First-principles data

With MACE-MPA-0 (machine-learned potential), we obtain for CdGeN₂ (cadmium germanium nitride) (space group P3m1) a polycrystalline shear modulus in the Voigt-Reuss-Hill approximation of 39.14 GPa, a modulus of elasticity (Hill average) of 105.7 GPa, an elastic modulus C11 of 148.7 GPa, an elastic modulus C12 of 74.55 GPa, an elastic modulus C13 of 94.88 GPa and an elastic modulus C33 of 301.9 GPa.

Calculations on ClNZn₂ (space group R3m) with PET-OMAD-S+D3(BJ) (machine-learned potential) yield a polycrystalline shear modulus in the Voigt-Reuss-Hill approximation of 14.54 GPa, a modulus of elasticity (Hill average) of 40.29 GPa, an elastic modulus C11 of 140.6 GPa, an elastic modulus C12 of 82.39 GPa, an elastic modulus C13 of 21.24 GPa and an elastic modulus C33 of 64.77 GPa.

Calculations on Ta4Ti2NbVB8 (space group C2/m) with PET-OMat-S (machine-learned potential) yield a polycrystalline shear modulus in the Voigt-Reuss-Hill approximation of 120.0 GPa, a modulus of elasticity (Hill average) of 305.1 GPa, a maximum phonon frequency at Γ (simulation cell) of 689.0 cm^-1 and an alloy formation enthalpy from the P2/m parent compounds Ta₂TiVB₄ and Ta₂TiNbB₄ of 4.789 meV/atom.

Calculations on Pb₂SSe (space group C2/m) with PET-OMAD-S (machine-learned potential) yield a polycrystalline shear modulus in the Voigt-Reuss-Hill approximation of 23.60 GPa, a modulus of elasticity (Hill average) of 61.20 GPa, a ν_VRH of 0.296, an aggregate compressional wave velocity VP of 3.180 km/s, a transverse elastic wave velocity in the polycrystal of 1.711 km/s and a Debye temperature derived from elastic moduli of 189.4 K.